Calculated properties

La substituting for Hf paired with an O vacancy at the 180° domain wall on (100) in polar orthorhombic (Pca2₁) HfO2, with the tetragonal pattern reversed and the polar layers in register, charge +1, defect at (0, 0, 0) and (-0.25, -0.25, 0.25) of the non-polar parent's cell, 3-fold O site, one defect per 51 Å² of wall, wall moving with oxygen crossing the cation plane / r2SCAN on r2SCAN+rVV10 geometries (remark: not checked against measurements; the wall slides freely from some places; a well on the path isn't counted; uncorrected for its images' field, which can attract the wall) / highest overall energy barrier for domain-wall motion past the defect in the easier direction 1.210 eV / highest overall energy barrier for domain-wall motion past the defect in the harder direction 1.335 eV